According to r2SCAN on r2SCAN+rVV10 geometries, an unsupported (0001) nanosheet of 7 cation layers taken from the wurtzite polymorph of ZnO (P6_3mc) (2×2 cell (36 Å²), OH⁻ on the +P face and H⁺ on the −P face, 2 each, 1 Mg-for-Zn substitution(s) in the outermost cation layer at the −P surface) (remark: not checked against measurements) has a solution energy (taking up rock-salt MgO and giving off wurtzite ZnO) of 0.215 eV per Mg.